TaWS2Te2 (Cm), uniaxial strain ∥ [010]: +1%
functional: optB88-vdW
theoretical band gap: 0.00 eV